DFT results

GaCaSr2N3 in P4/mmm ([110]–[001] shear strain: +3.6%) was studied in r²SCAN+D4 (remark: doubtful: the gap is so narrow that the bands may be crossed or inverted), where its theoretical band gap equals 0.03 eV.

Within r2SCAN, Cd2SiO4 in C2/m (remark: without LO-TO splitting) is found to have a top optical phonon of 790 cm-1.